First-principles data

| Formula | Symmetry | Method | Result |
|---|---|---|---|
| Ba₂TeSe₃ | Immm | r2SCAN+rVV10 | real dielectric function ε1(633 nm) 4.0; imaginary permittivity ε″ at 633 nm 1.3 |
| ThRu4B4 | I41/acd | DFT (r2SCAN) | plasma frequency 1.44 eV; rms Fermi velocity ⟨v_F²⟩^(1/2) 2.71 ×10⁵ m/s; bulk resistivity × electron mean free path 76.2 ×10⁻¹⁶ Ω m²; ωp,min 1.24 eV; max. plasma freq. 1.76 eV; product of bulk resistivity and mean free path (ρ0λ) along the optimal axis 64.1 ×10⁻¹⁶ Ω m² |
| YPt₆Sn | P4/mmm | DFT (r2SCAN) | average atomic basin volume of yttrium from Bader analysis 12.1 Å^3; average atomic basin volume of platinum from Bader analysis 18.1 Å^3; average atomic basin volume of tin from Bader analysis 13.6 Å^3 |
| RbNbI₆ | C2/c | r2SCAN+rVV10 | average volume per atom 39 Å^3/atom |
| skutterudite Co2Ge3Te3 | R-3 | DFT (r2SCAN) | B0 92 GPa |
| PaAt₄ | C2/m | hybrid DFT (HSE06) | computed minimum direct band gap 2.60 eV |
| ScPd₉Ag₂ | P4/mmm | DFT (r2SCAN) | ρλ figure of merit along the worst transport axis 12.7 ×10⁻¹⁶ Ω m² |
| Na₂AgCaF₆ | P1 | hybrid DFT (HSE06) | computed minimum direct band gap 2.92 eV |
| AgTe₂Cl | P2₁/c | r2SCAN+rVV10 | average atomic basin volume of silver from Bader analysis 21.9 Å^3; average atomic basin volume of tellurium from Bader analysis 33.1 Å^3; average atomic basin volume of chlorine from Bader analysis 28.6 Å^3 |
| C8H6BrIN2O3 | P-1 | hybrid DFT (HSE06) | computed E_gap 2.8 eV |
| BaNiSi | Pnma | DFT (r2SCAN) | unscreened plasma energy of the conduction electrons 1.85 eV; lowest bare plasma energy over all polarisations 1.40 eV; first (lowest) plasmon energy 10.55 eV; opaque-surface solar absorptance α_sol 52 %; visible light transmission (VLT) through a 10 nm film 44 %; hyperbolic bandwidth 0.00 eV |
| YCo₄Ga₈ | I4/mmm | DFT (r2SCAN) | NN Co–Ga separation 2.49 Å; NN Y–Ga separation 2.93 Å |
| Ba3In | P63/mmc | DFT (r2SCAN) | volume magnetization μ0M 0.053 T; Fermi-level spin polarization -7 % |
| FrCuCl₆ | P1̄ | r2SCAN + spin-orbit coupling | spin splitting ΔEVB 0.00 meV; spin-splitting coefficient αVB 0.00 eV Å; spin splitting of the conduction band 0.00 meV; CB spin-splitting coefficient α 0.00 eV Å |
| Y8PtGe3Te4 | R-3m | r2SCAN+rVV10 | density of states at the Fermi level with spin-orbit coupling 0.23 per eV per atom |
| Na6PoO5 | I4mm | r2SCAN shifted to the HSE06 gap + spin-orbit coupling | n(0) 1.94; optical dielectric constant 3.78; refractive index at 589 nm 2.09; Δn(λ → ∞) 0.009; optical anisotropy Δn (589 nm) 0.046; direct absorption edge (α = 1 μm⁻¹) 2.70 eV |